First-principles data

monoclinic tantalum vanadium oxide TaVO₅ (P2₁/c, no. 14), (100) face, outermost layer O, subsurface V and 2 O, from the bulk band edges by r2SCAN meta-GGA => ionisation energy 8.8 eV
cubic Na₃SbO₃ (I4̄3m, no. 217), hole self-trapping by r2SCAN meta-GGA => energy gain upon self-trapping 0.45 eV, Et − Ev 1.06 eV, lattice distortion energy 0.61 eV